DFT results

| Crystal | System | Theory | Remark | O K-edge onset energy (σ = 0.25 Mb) [eV] | Absorption-weighted mean photon energy ⟨E⟩ at the O K edge from 528 to 548 eV [eV] | O K-edge NEXAFS peak position (1st of 3) [eV] | O K-edge XAS peak position (peak 2 of 3) [eV] | O K-edge photoabsorption peak location (no. 3 of 3) [eV] |
|---|---|---|---|---|---|---|---|---|
| InGaZnO<sub>4</sub> (amorphous) | O atom (neighbours Zn at 1.99 Å (which has 4 O), In at 2.15 Å (4 O), In at 2.18 Å (5 O), In at 2.34 Å (6 O); 1.94 Å from the defect) at an O vacancy (charge +2; the missing O was bonded to 2 In and 2 Zn; nearest metals Zn at 2.0 Å, In at 2.2 Å, In at 2.5 Å, Zn at 2.6 Å and Ga at 3.1 Å), 1 eV broadening, energies calibrated against the measured ZnO peak | r2SCAN with a full core hole | such values missed their lab check; a learned potential made the glass; includes a lasting rearrangement of the glass | 531.61 | 538.20 | 532.9 | 538.1 | 545.2 |